With r²SCAN with independent particles and HSE06's gap, we obtain for AgIn5Se8 (space group P-42m) a polarization-dependent absorption edge shift of 0.30 eV, an independent-particle electronic dielectric constant of 7.08, a photovoltaic efficiency limit for an absorber thickness of 500 nm of 27.7 % and an α(589 nm) of 4.82 per μm.